DFT results

At the PBEsol ΔSCF on r2SCAN geometries level, bismuth replacing cadmium in CdTe (charge +1, atom: Te with 3 Cd at 2.88 Å and 1 Bi at 3.02 Å, 3.0 Å from the defect) (remark: such values missed their lab check, which had only other elements) shows a core-level Te 3d binding-energy shift (relative to the perfect crystal) of 0.29 eV.